DFT results

According to PBE+D3, copper oxide (CuO) in P4_2/mmc, tetragonal (uniaxially strained by +2.4% along [001]) has a density of states within about 0.2 eV of the Fermi level of 0.569 states/eV per atom and a mean Fermi velocity of 2.916 10⁵ m/s.
According to r2SCAN, Sr2HfFeO6 in Fm-3m (+1.6% biaxial strain in the (001) plane, other dimensions held) (remark: doubtful) has a density of states within about 0.2 eV of the Fermi level of 0.145 states/eV per atom, a spin polarisation near the Fermi level of 99.99 %, a largest spin moment on one atom of 3.482 μB and an energy relative to the unstrained cell of -14.96 meV/atom.
At the LDA level, Pt4GeV in P-6m2, hexagonal (-1.2% (0001) biaxial strain) shows a density of states within about 0.2 eV of the Fermi level of 0.996 states/eV per atom, a spin polarisation near the Fermi level of 29.93 % and a largest spin moment on one atom of 0.821 μB.
According to r2SCAN, the Ta-Mo-Co compound TaMoCo6 in P4/mmm, tetragonal has a density of states within about 0.2 eV of the Fermi level of 0.828 states/eV per atom.